Simulation summary

compound; symmetry; system; method; remark; result
ScAlF6; Fm-3m; -; DFT-r2SCAN; -; "rigidity modulus 57 GPa; tensile modulus 147 GPa"
SrSbS2F; P4/nmm; -; HSE06+D3; -; "calculated Eg (direct) 0.38 eV; calculated Eg^SOC 0.28 eV; mass density 4.65 g/cm^3; energy relative to competing phases 38 meV atom⁻¹"
Sc₄ZrO; No. 15; (11-1)-oriented surface; r2SCAN+rVV10; -; surface energy 1.68 J/m²
MnFeGa; No. 194; -; DFT-r2SCAN; -; "max. atomic moment 3.50 μB; net magnetization 1.75 T; magnitude of the spin polarisation P at the Fermi energy 71 %; energy gain of the FM state over the most stable alternative spin configuration 30 meV per magnetic atom"
Tl₂WO₄; No. 164; (11-22)-oriented surface; DFT-r2SCAN; perhaps lowered by a distortion; surface energy 0.18 J/m²
Zr₄AlSi; No. 97; (101)-oriented surface; RPBE; on the first side of (101); dissociative adsorption barrier of gas-phase N₂ (RPBE) 0.00 eV
ZrCuP₂; No. 129; -; DFT-r2SCAN; -; B0 141 GPa
AsSO₄F₃; No. 19; -; HSE06+D3; -; "calculated Eg (direct) 5.42 eV; mass density 3.34 g/cm^3; energy relative to competing phases -8 meV atom⁻¹"
AgAlSnTe₄; No. 82; -; r2SCAN+rVV10; -; "rigidity modulus 15 GPa; tensile modulus 39 GPa"
Sr2AlSbO6; Fm-3m; -; DFT-HSE06; -; calculated bandgap 4.10 eV
stannite Cu₂BeSnS₄; -; (001)-oriented surface; DFT-r2SCAN; -; surface energy 0.52 J/m²
Ag₂ZnSnS₄; No. 121; (001)-oriented surface; HSE06, as a correction to r2SCAN+rVV10; -; "HSE06-calculated ionization energy (IE) 5.54 eV; E_vac − E_CBM (HSE06, most stable face) 4.09 eV"